compound & space group & case & functional & remark & result \\
\hline
polar orthorhombic (Pca21) HfO2 with Sc on 6.25% of the cation sites and compensating vacancies on 1.56% of the O sites & - & (111) film at -2% biaxial strain, one quasi-random Hf30Sc2O63 cell, uniform polarization reversal with the polar and spacer layers swapping roles & r2SCAN+rVV10 & not checked against measurements & switching barrier 66.0 meV per formula unit; energy of the reversed state relative to the start, with the dopants left in place 15.4 meV per formula unit; spontaneous polarization (half the charge switched along c) 54.9 μC/cm²; spontaneous polarization (normal to the film) 32.7 μC/cm² \\
hydroxyl-terminated α-Al₂O₃(0001) (15.3 μ-OH/nm²) & - & band of the Al-O stretch of OH bonded to two Al (mixed with the bend of OH bonded to two Al; the lower in wavenumber of 2 such; one mode per cell) at the reacting site after the step O-H* + Hf(MeCp)2Me(OMe) → O-Hf(MeCp)2(OMe)* + CH4, 1.4 nm² per periodic cell & DFT-PBEsol & not checked against measurements; the product may have lower forms; less sure, as it couples to atoms that were held & infrared intensity (per cell, field normal to the surface) 11 km/mol \\
Ruddlesden-Popper phase Sr₅Ti₄O₁₃ with 4 Pb substituted for Sr in a cell of 2 formula units & - & lowest-energy arrangement found, stress-free, space group P1̄, axes of the ideal Ruddlesden-Popper cell with a ≤ b, single domain at 0 K, clamped strain & r2SCAN+rVV10 with PBEsol's Born charges and ε∞ & this method missed its lab check & lowest principal static permittivity 50.1; middle principal static permittivity 123; highest principal static permittivity 212 \\
interstitial O near the orthorhombic Hf₀.₅Zr₀.₅O₂(100)/amorphous SiO₂ interface & - & 0.2 Å into the orthorhombic Hf0.5Zr0.5O2 from interface 1, bonded to 1 Hf + 2 Zr at charge +1, bonded to 1 Hf + 2 Zr at charge -2 & DFT-HSE06 & one site in one model; the defect moves or rebonds away from this site & net spin moment (charge state 0) 0.00 μB; length of the O atom's shortest bond, to Hf (charge state 0) 2.121 Å; intrinsic atomic orbital (IAO) charge of the O atom (charge state 0) -0.82 e \\
Al(N(CH₃)₂)2Cl* → Al(N(CH₃)₂)Cl* + N(CH₃)₂* on the Al-terminated Ni₂Al₃(101̄1) surface & - & - & harmonic transition-state theory on RPBE//rev-vdW-DF2 & - & log10 of the forward rate constant in s⁻¹ (200 °C) 4.1; log10 of the forward rate constant in s⁻¹ (300 °C) 5.8; log10 of the forward rate constant in s⁻¹ (400 °C) 7.0; log10 of the backward rate constant in s⁻¹ (300 °C, per site at unit coverages) 4.5; log10 of the reaction probability per collision from the gas (300 °C) 0.0 \\
initially adsorbate-free Cu(110) slab with Cl added at an areal density of 5.6 nm⁻² & - & recoil ejection of Cl from the surface, outermost Cl atom with 2 Cl-Cu bonds to the surface, 4.052 eV recoil along the outward surface normal, 0.72 nm² cell, 0 K, single trajectory & r2SCAN molecular dynamics & - & greatest force pulling the Cl back 2.27 eV/Å; rise of the Cl at the greatest force 0.67 Å; angle of its flight from the normal (as the Cl comes clear) 0 degrees; kinetic energy of its lateral motion (as the Cl comes clear) 0.00 eV; kinetic energy of the slab (as the Cl comes clear) 0.10 eV; largest displacement in the slab (as the Cl comes clear) 0.18 Å \\
clean Ni(111) & - & ordered monolayer of the phosphonic acid C12H24F3O3P (R-PO(OH)2 → RPO3H* + ½ H2, R = 12,12,12-trifluorododecyl), coverage 3.21 molecules nm⁻², 1 per surface cell & r2SCAN+rVV10 on rev-vdW-DF2 geometries & not checked against measurements; uncertain by about 0.2 μB & change in the ferromagnetic slab's spin moment on coating 0.3 μB per molecule \\
m-phase HfO₂ (P21/c) containing strontium at 6.25% and tantalum at 12.5% of all cations & - & stress-free, Hf₂₆Ta₄Sr₂O₆₄ SQS supercell, one configuration & DFT-HSE06 & not checked against measurements & mean optical permittivity 4.31 \\
β-Si₃N₄(0001) covered with NH₂ (6.0 nm⁻²) and NH (6.0 nm⁻²) & - & band of the Si-N stretch of NH2 bonded to Si (one mode per cell) at the reacting site after the step N-Hf(NH2)(NMe2)2* + NH3 → N-Hf(NH2)2(NMe2)* + HNMe2 (earlier: Hf(NMe2)4 binds at N-H and loses NMe2 as HNMe2, then NH3 replaces the grafted group's NMe2 with NH2, releasing HNMe2), 1.5 nm² per periodic cell & rev-vdW-DF2 & not checked against measurements; the product may have lower forms & infrared intensity (per cell, field normal to the surface) 14 km/mol \\
cubic Sc2O3 & Ia-3 & interstitial P, in the lowest form on its migration path & DFT-PBEsol & a rival form or path lies close; not checked against measurements & relaxation volume (charge -1, Fermi level at the valence band top) 16.8 Å³; relaxation volume (charge -1, Fermi level at the conduction band bottom) 15.8 Å³ \\
H₃PO₄-assisted reaction of H2O with Si(SiH₃)(OH)₂-H (Si cluster model) that breaks the Si–H bond in aqueous solution & - & explicit solvation by 3 further H2O, 1 mol dm⁻³ etchant, by an associative mechanism & B3LYP-D4/C-PCM & this method missed its lab check & Gibbs energy rise at 25 °C (between the two points that set ωB97M-V's barrier) 97.6 kJ/mol \\
Ga diffusion in bulk hcp Ru & - & - & RPBE & the same calculation in r2SCAN missed its lab check & migration barrier of the pair of substitutional Ga and a vacancy on Ru sites 2.02 eV \\
molybdenum & #229 & (100) cleavage with Zn replacing Mo atoms at the fracture plane, 1 Zn per 4 primitive in-plane unit cells (planar density 2.52 × 10¹⁴ cm⁻²), electrically neutral cell, fracture plane between layers initially 1.58 Å apart & DFT-r2SCAN & not checked against measurements; r2SCAN probably overstates the clean faces' magnetism & relaxed work of separation (both faces together) 6.03 J/m² \\
oxygen-vacancy–hydrogen complex near the interface of SiO₂-capped polar GaN & - & interface 1, GaN (0001) (Ga face)/amorphous SiO₂, d = 1.2 Å into the SiO₂ & DFT-r2SCAN & one site in one model; a metastable level in HSE06; includes a wider rearrangement of the stack; the same calculation in HSE06 missed its lab check & transition level above valence band of GaN (0/-1) 2.14 eV \\
α-cristobalite SiO2(101) with 4.9 single silanols per nm² & - & reaction O-AlH2(NMe3)* + H2O → O-AlH(OH)(NMe3)* + H2 (co-reactant's ligand exchange; following O-H* + AlH3(NMe3) → O-AlH2(NMe3)* + H2; the grafted Al is bonded to one O of the surface), 1.63 nm² cell & r2SCAN+rVV10 & - & Al-O distance at the transition state (a bond that the reaction forms) 1.89 Å; H-O distance at the transition state (a bond that the reaction forms) 1.45 Å; H-H distance at the transition state (a bond that the reaction forms) 1.04 Å; O-H distance at the transition state (a bond that the reaction breaks, shorter of two) 1.05 Å; O-H distance at the transition state (a bond that the reaction breaks, longer of two) 1.19 Å; Al-H distance at the transition state (a bond that the reaction breaks) 1.81 Å \\
SiH₂Cl₂* → SiH₂Cl* + Cl* on CsCl-type RuSi(110), Ru/Si termination, 6.2 CO per nm² precoverage & - & slab cell with a surface area of 0.97 nm² & optB88-vdW//rev-vdW-DF2 & the same calculation in rev-vdW-DF2 missed its lab check on clean surfaces' barriers & activation barrier from the adsorbed reactant 0.92 eV; energy of the transition state relative to the gas-phase reactant -0.07 eV; energy of the transition state less that on the clean surface, both relative to the gas 0.57 eV \\
ferroelectric orthorhombic hafnium(IV) oxide & - & Zr replacing Hf, net magnetization 0 μB (q = 0), 1 μB (q = -1) & DFT-r2SCAN & from an extrapolated curve; such values missed their lab check & relaxation energy (charge -1, from the geometry of charge 0) 0.64 eV; Huang Rhys factor (charge -1, from the geometry of charge 0) 16 \\
amorphous InGaO_x (In/Ga = 1/1) & - & O atom (bonded to 3 In and 1 Ga; 3.62 Å from the defect) at interstitial H (charge +1; as a hydroxyl; nearest metals In at 2.7 Å, In at 2.7 Å, In at 2.8 Å, Ga at 3.0 Å and Ga at 3.4 Å) & DFT-r2SCAN & not checked against measurements; a learned potential made the glass; without the cell's charged background, about 0.2 eV higher per unit of positive charge; with the core hole its sign may differ & initial-state O 1s binding-energy shift (relative to its element's mean in the defect-free film) 0.81 eV; initial-state O 1s binding-energy shift (relative to the same atom without the defect) 0.17 eV \\
amorphous In-Ga oxide (In:Ga = 1:2) & - & In atom (bonded to 5 O at 2.00 to 2.36 Å), defect-free, quenched sample 6 & r2SCAN with semicore states & such values missed their lab check, which had only other elements; a learned potential made the glass & quadrupole coupling C_Q of ¹¹⁵In -320 MHz \\
reaction Ir(hfac)(CO)2* + O* → Ir(hfac)(CO)* + CO2* on Ir(211) & - & hfac: hexafluoroacetylacetonate & optB88-vdW//rev-vdW-DF2 & this method puts whole depositions too far uphill & reaction energy (each species adsorbed separately) 0.54 eV \\
carborundum & #216 & N_C at the C core of the 90° Shockley partial dislocation, Burgers vector 1/6⟨112⟩, line along ⟨110⟩, glide plane (111), core structure: glide set, with the double-period reconstruction, one defect per 12.3 Å of line & DFT-r2SCAN & not checked against measurements & transition level above the bulk valence band (+1/0, at the core) 1.24 eV; transition level above the bulk valence band (0/-1, at the core) 1.52 eV \\
bare W(110) & - & surface W atom (bonded to 10 W, and to Si of the adsorbate; level with the adsorbate-free surface's top heavy atom; W-W 2.70 to 3.19 Å, W-adsorbate Si 2.75 Å) beside reacted SiI4 (split into Si (on W) and 4 × I (on W)), coverage 0.88 per nm² & r2SCAN ΔSCF on r2SCAN+rVV10 geometries & its lab check passed, but had no case like this; other products may be lower & core-level W 4f7/2 binding energy (from the Fermi level, calibrated to one measured line) 31.26 eV; core-level W 4f7/2 binding-energy shift (relative to the substrate's own line) -0.13 eV; initial-state part of the W 4f7/2 shift (relative to the substrate's own line) 0.04 eV; final-state (screening) part of the W 4f7/2 shift (relative to the substrate's own line) -0.17 eV \\
amorphous InGaO_x (In/Ga = 1/5) & - & O atom (bonded to 3 Ga; 3.76 Å from the defect) at interstitial H (charge -1; as a hydroxyl; nearest metals Ga at 2.6 Å, In at 2.7 Å, Ga at 2.8 Å, Ga at 2.9 Å and Ga at 3.2 Å) & HSE06 on r2SCAN geometries & such values missed their lab check; a learned potential made the glass; metals trap two of the electrons, and in HSE06 such forms are almost never as stable as charge +1; includes a lasting rearrangement of the glass; the sign means little, as η is near 1 & quadrupole coupling C_Q of ¹⁷O 4.58 MHz \\
rearranged surface-fluorinated wz-ZnO(101̄0) slab bearing F, with HF adsorbed at an areal density of 4.5 nm⁻² & - & 1.34 nm² slab cell & r2SCAN+rVV10 & a rebuilt layer, which a real surface needn't reach & number of broken back bonds in the cell 22 \\
A-lanthanum sesquioxide & - & Ge replacing La paired with Ge replacing La, charge -1, spin 1/2, about C1 symmetry, nucleus: O with 1 Ge at 1.82 Å and 3 La at 2.51 to 2.74 Å, 1.82 Å from the atom with the most spin & r2SCAN on HSE06 geometries & this charge is never the stable one; in a test radical the isotropic part was over 25% off the all-electron value & isotropic ¹⁷O hyperfine coupling a -55.4 MHz; axial ¹⁷O hyperfine coupling b (A∥ = a + 2b) -18.2 MHz \\
HfZrO4 & Pc & Sc on Hf's site next to a vacancy of O, polar orthorhombic phase, Hf and Zr in alternate (001) planes, charge 0, spin 1/2, on the O site with 2 Hf and 1 Zr at a mean 2.11 Å, about C1 symmetry, nucleus: O with 2 Hf at 2.09 to 2.34 Å and 2 Zr at 2.18 to 2.22 Å, 2.22 Å from the atom with the most spin & DFT-HSE06 & the sign means little, as η is near 1 & quadrupole coupling eQVzz/h of ¹⁷O -0.97 MHz; field-gradient asymmetry η 0.95 \\
Si(001)-2×1 surface without adsorbates & - & band of the bend of H bonded to Si and Sn (the higher in wavenumber of 2 such; one mode per cell) at the reacting site after the step SnH4(g) → SnH3* + H* (at neighbouring atoms of two dimers in one row (bare Si and bare Ge)), 2.4 nm² per periodic cell & DFT-PBEsol & the product may have lower forms & harmonic wavenumber 624 cm-1 \\
rutile germanium(IV) oxide & - & O vacancy paired with N replacing O, charge 0, spin 1/2, about C2v symmetry, nucleus: O with 3 Ge at 1.88 to 1.92 Å, 3.52 Å from the atom with the most spin, mean of 2 alike & r2SCAN on HSE06 geometries & this charge is never the stable one; in a test radical the isotropic part was over 25% off the all-electron value & isotropic ¹⁷O hyperfine coupling a -29.4 MHz; axial ¹⁷O hyperfine coupling b (A∥ = a + 2b) -2.69 MHz \\
SiO₂/Si(001) & - & Si atom (bonded to 4 Si at 2.35 to 2.54 Å; 4.2 Å from the defect's centre; 6.6 Å into the Si from the other interface) at interstitial H (charge -1; 8.9 Å into the Si from the interface) in a stack & PBEsol ΔSCF on HSE06 geometries & atoms' shifts narrowly missed their lab check; one small model of the interface; the frozen core made Si's shifts 12% too large in test molecules & core-level Si 2p binding-energy shift (relative to the same atom without the defect) -0.66 eV; initial-state part of the Si 2p shift (relative to the same atom without the defect) -0.56 eV; final-state (screening) part of the Si 2p shift (relative to the same atom without the defect) -0.10 eV \\
substitutional zinc (Zn_Hf) near the interface in an amorphous HfO₂-on-InGa₃Zn₂O₈ stack, both layers amorphous & - & 5.6 Å deep in the a-HfO₂ layer measured from interface 2, bonded to 7 O & TASK & one site in one model; a metastable level in HSE06; the glass itself may hold the carrier; includes a wider rearrangement of the stack; not converged with the cell's size; the same calculation in HSE06 missed its lab check & transition level above valence band of amorphous InGa3Zn2O8 (-1/-2) 0.26 eV \\
gas-phase N₂H₄ activation by RhH(CO)₃ through oxidative addition to yield RhH(NH₂)₂(CO)₃ & - & - & r2SCAN-D4//ωB97X-D3(BJ) & the same calculation in ωB97M-V missed its lab check on activation energies; spin-contaminated & activation enthalpy at 298 K (from separated reactants, singlet path) 183.3 kJ/mol \\
bare (100)-oriented TiC surface & - & ordered monolayer of the phosphonic acid C4H11O3P (R-PO(OH)2 → RPO3H* + ½ H2, R = butyl), coverage 3.57 molecules nm⁻², 1 per surface cell & BEEF-vdW on rev-vdW-DF2 geometries & this kind of calculation missed its lab check; such changes were mostly too negative & change in work function on coating -0.05 eV \\